Formula & Space group & Theory & Result \\
\hline
Sr5(BO3)3Cl & C2221 & r²SCAN & number of 2p electrons per boron atom in filled states 1.0; occupied B 2p band centre relative to the VBM -3.97 eV; number of 2p electrons per oxygen atom in filled states 5.1; occupied O 2p band centre relative to the VBM -2.32 eV; number of 3p electrons per chlorine atom in filled states 5.7; occupied Cl 3p band centre relative to the VBM -2.67 eV \\
W-Pt-Zn compound WPt₂Zn & P4/mmm & r²SCAN & number of 5d electrons per tungsten atom in filled states 5.0; occupied W 5d band center relative to the Fermi level -3.47 eV; number of 5d electrons per platinum atom in filled states 9.0; occupied Pt 5d band center relative to the Fermi level -4.36 eV; number of 3d electrons per zinc atom in filled states 10; occupied Zn 3d band center relative to the Fermi level -7.78 eV \\
lead uranium bromide (PbUBr₆) & C2/c & r²SCAN+rVV10 & number of 6s electrons per lead atom in filled states 2.0; occupied Pb 6s band centre relative to the VBM -7.06 eV; number of 6p electrons per lead atom in filled states 1.3; number of 6d electrons per uranium atom in filled states 2.2; number of 5f electrons per uranium atom in filled states 2.8; occupied U 5f band centre relative to the VBM -0.73 eV \\
AgBi₆O₂₀As₄ & P1̄ & r²SCAN & number of 4d electrons per silver atom in filled states 9.4; occupied Ag 4d band centre relative to the VBM -2.69 eV; number of 6s electrons per bismuth atom in filled states 1.8; occupied Bi 6s band centre relative to the VBM -8.05 eV; number of 6p electrons per bismuth atom in filled states 1.3; occupied Bi 6p band centre relative to the VBM -3.64 eV \\
Ca-Cu-Al compound CaCu₂Al₉ & I4₁/amd & r²SCAN & number of 3d electrons per copper atom in filled states 9.7; occupied Cu 3d band center relative to the Fermi level -4.32 eV; number of 3p electrons per aluminum atom in filled states 2.3; occupied Al 3p band center relative to the Fermi level -4.27 eV \\
C₁₈H₁₀F₄N₂O₅Zn & P1̄ & r²SCAN+rVV10 & number of 2p electrons per carbon atom in filled states 2.6; occupied C 2p band centre relative to the VBM -5.27 eV; number of 2p electrons per oxygen atom in filled states 4.8; occupied O 2p band centre relative to the VBM -3.23 eV; number of 2p electrons per fluorine atom in filled states 5.3; occupied F 2p band centre relative to the VBM -6.05 eV \\
LaYCu2Ga2 & P-3m1 & r²SCAN & number of 3d electrons per copper atom in filled states 9.7; occupied Cu 3d band center relative to the Fermi level -3.02 eV; number of 4s electrons per gallium atom in filled states 1.2; occupied Ga 4s band center relative to the Fermi level -6.20 eV; number of 4p electrons per gallium atom in filled states 2.6; occupied Ga 4p band center relative to the Fermi level -1.72 eV \\
ordered Hf₀.₅Zr₀.₅PdSn & Pm & r²SCAN & number of 5s electrons per tin atom in filled states 1.3; occupied Sn 5s band centre relative to the VBM -7.67 eV; number of 5p electrons per tin atom in filled states 3.1; occupied Sn 5p band centre relative to the VBM -2.55 eV \\
lutetium gold germanide (LuAuGe) & P6₃mc & r²SCAN & number of 5d electrons per lutetium atom in filled states 2.2; occupied Lu 5d band center relative to the Fermi level -4.06 eV; number of 4f electrons per lutetium atom in filled states 14; occupied Lu 4f band center relative to the Fermi level -6.12 eV; number of 5d electrons per gold atom in filled states 9.5; occupied Au 5d band center relative to the Fermi level -6.21 eV \\
Zr-Ir compound Zr₃Ir₅ & Cmmm & r²SCAN & number of 4d electrons per zirconium atom in filled states 3.0; occupied Zr 4d band center relative to the Fermi level -3.41 eV; number of 5d electrons per iridium atom in filled states 8.0; occupied Ir 5d band center relative to the Fermi level -3.15 eV \\
InAsS₃ & Pnma & r²SCAN+rVV10 & number of 3p electrons per sulfur atom in filled states 4.5; occupied S 3p band centre relative to the VBM -2.36 eV \\
Li10AuN3 & P-6m2 & r²SCAN & number of 5d electrons per gold atom in filled states 9.9; occupied Au 5d band centre relative to the VBM -3.24 eV; number of 2p electrons per nitrogen atom in filled states 4.9; occupied N 2p band centre relative to the VBM -0.80 eV \\
barium gallium aluminum oxide (BaGaAlO₄) & C2 & r²SCAN & number of 5p electrons per barium atom in filled states 5.9; occupied Ba 5p band centre relative to the VBM -10.28 eV; number of 4s electrons per gallium atom in filled states 0.5; occupied Ga 4s band centre relative to the VBM -5.08 eV; number of 4p electrons per gallium atom in filled states 0.8; occupied Ga 4p band centre relative to the VBM -2.85 eV \\
lanthanum rhodium germanide (La₃Rh₄Ge₄) & Immm & r²SCAN & number of 4s electrons per germanium atom in filled states 1.3; occupied Ge 4s band center relative to the Fermi level -9.02 eV; number of 4p electrons per germanium atom in filled states 2.8; occupied Ge 4p band center relative to the Fermi level -3.07 eV \\
potassium yttrium thorium sulfide (K₄Y₃ThS₈) & R3̄m & r²SCAN+rVV10 & number of 3p electrons per sulfur atom in filled states 4.9; occupied S 3p band center relative to the Fermi level -4.40 eV \\
cesium cadmium zinc arsenide (CsCd₂Zn₂As₃) & P4mm & r²SCAN+rVV10 & number of 4s electrons per arsenic atom in filled states 1.8; occupied As 4s band centre relative to the VBM -10.67 eV; number of 4p electrons per arsenic atom in filled states 4.6; occupied As 4p band centre relative to the VBM -2.53 eV \\